First-principles data

According to r2SCAN+rVV10, tetragonal Cs2RuCl4F2 (space group I4/mmm) has an average net Bader charge per Cs atom of 0.89 e, an average net Bader charge per Ru atom of 1.71 e, an average net Bader charge per Cl atom of -0.56 e and an average net Bader charge per F atom of -0.64 e.
According to r2SCAN, rhombohedral Mn-Co-Ga-Al compound Mn4Co8Ga3Al (space group R-3m) has an EFG Vzz (Al) of 0.50 ×10²¹ V/m², an asymmetry parameter of the electric field gradient at Al of 0.00, an Al quadrupolar coupling constant CQ (absolute value) of 1.78 MHz and a highest nuclear quadrupole resonance frequency of aluminum of 0.533 MHz.
According to r2SCAN+rVV10 shifted to the HSE06 gap, monoclinic Sb2OSeS (space group C2/m) has a long-wavelength index of refraction of 3.11, a high-frequency dielectric constant ε∞ of 9.67, a refractive index at 589 nm of 3.65, a Δn(λ → ∞) of 0.332, a birefringence at a wavelength of 589 nm of 0.590 and a threshold energy for direct absorption of 1 per micrometer of 1.67 eV.
At the r2SCAN level, Hf6NiSi2 (space group P-62m) shows a mean atomic volume of 18.5 Å³/atom.